First-principles data

Pt8Pd, (110) surface slab, about 12 Å thick ({100} on the underlying cubic axes), with Ir for the outermost Pt by MS1 → E_vac − EF 5.8 eV
KBr3 [P-1], (010) surface, 12.3 Å film by DFT-PBEsol → E_vac − E_CBM 4.9 eV